Calculated properties

Compound & System & Theory & Remark & net growth per cycle of molybdenum at a deposition temperature of 100 °C [atoms/nm²] & net growth per cycle of silicon at a deposition temperature of 100 °C [atoms/nm²] & net growth per cycle of molybdenum at a deposition temperature of 200 °C [atoms/nm²] & net growth per cycle of silicon at a deposition temperature of 200 °C [atoms/nm²] & net growth per cycle of molybdenum at a deposition temperature of 300 °C [atoms/nm²] & net growth per cycle of silicon at a deposition temperature of 300 °C [atoms/nm²] \\
\hline
MoI4/SiH3Cl thermal ALD of MoSi2 on Mo/Si-terminated tetragonal MoSi2(110) & doses: 10 Pa for 2 s then 100 Pa for 10 s, with 5 s purges & a mean-field microkinetic model on optB88-vdW//rev-vdW-DF2 (worse than guessing on published processes) & this model missed its lab check; growth from the precursor alone may be false; some by-products' volatility is assumed; no growth of MoSi2; that may be false, as this functional puts deposition too far uphill & 0.00 & 0.00 & 0.00 & 0.00 & 0.00 & 0.0087 \\